| formula | functional | remark | result |
|---|---|---|---|
| amorphous Sb36Ge10Te54 | r2SCAN+rVV10 | a learned potential made the glass | density (d) 5.778 g/cm3; modulus of elasticity 21.8 GPa; mean coordination number ⟨r⟩ 2.77; mean bond length ⟨d⟩ 2.847 Å; formation energy per atom (E_form) 0.0253 eV/atom |
| amorphous Co79B11Si10 | r²SCAN | a learned potential made the glass | density (d) 8.136 g/cm3; mean coordination number ⟨r⟩ 12.2; mean bond length ⟨d⟩ 2.447 Å; formation energy per atom (E_form) -0.0127 eV/atom |
| amorphous aluminum tantalum yttrium oxide (Al0.5Ta0.31Y0.19O1.81) | r2SCAN+rVV10 | a learned potential made the glass | density (d) 5.535 g/cm3; modulus of elasticity 121 GPa; cation coordination number (mean) 5.34; mean bond length ⟨d⟩ 1.988 Å; formation energy per atom (E_form) -3.28 eV/atom |
| amorphous silicon lanthanum oxide (Si0.64La0.36O1.82) | a learned potential | - | mass per unit volume 3.840 g/cm3; atomic density (N) 67.13 atoms/nm³; mean coordination number (CN) of cations 5.105 |
| Mo-W-Al amorphous alloy (34 at.% W and 11 at.% Al, balance Mo) | r²SCAN | a learned potential made the glass | density (d) 12.21 g/cm3; mean coordination number ⟨r⟩ 12.8; mean bond length ⟨d⟩ 2.864 Å; formation energy per atom (E_form) 0.285 eV/atom |
| amorphous Sb32Ge25S30Te13 | r2SCAN+rVV10 | a learned potential made the glass | density (d) 4.865 g/cm3; modulus of elasticity 30.2 GPa; mean coordination number ⟨r⟩ 2.88; mean bond length ⟨d⟩ 2.592 Å; formation energy per atom (E_form) -0.0623 eV/atom |
| a-IGZO (Ga:Zn:In = 47:29:24) | r2SCAN with HSE06's shift | a learned potential made the glass | n (λ = 633 nm) 1.988 |
| amorphous indium germanium magnesium aluminum oxide (In0.58Ge0.23Mg0.13Al0.06O1.55) | r²SCAN | a learned potential made the glass | static relative permittivity 13.5 |
| a-Te-Ga (15 at.% Ga, balance Te) | a learned potential | - | mass per unit volume 5.556 g/cm3; atomic density (N) 28.13 atoms/nm³; average coordination 2.607 |
| a-Si-Sr-Al-B-O (cation ratio Si:Sr:Al:B = 76:14:5:5) | r2SCAN with HSE06's shift | a learned potential made the glass | calculated Tauc bandgap Eg 6.83 eV; n (λ = 633 nm) 1.515 |
| a-(B0.59Al0.41)2O3 | r2SCAN+rVV10 | a learned potential made the glass | density (d) 2.414 g/cm3; modulus of elasticity 78.8 GPa; cation coordination number (mean) 3.69; mean bond length ⟨d⟩ 1.590 Å; formation energy per atom (E_form) -2.78 eV/atom |
| a-Se-As-Sb (24 at.% As and 7 at.% Sb, balance Se) | r2SCAN+rVV10 | a learned potential made the glass | density (d) 4.532 g/cm3; modulus of elasticity 15.1 GPa; mean bond length ⟨d⟩ 2.460 Å; formation energy per atom (E_form) -0.0271 eV/atom |